Computed values

| compound | case | method | remark | ¹⁷O NMR quadrupolar coupling parameter C_Q [MHz] |
|---|---|---|---|---|
| amorphous InGaZnO₄ quenched at 270 K/ps | O atom (bonded to 4 In at 2.10 to 2.48 Å), undefected host, quenched structure no. 8 | LAK on r²SCAN geometries | such values missed their lab check; a learned potential made the glass | -1.45 |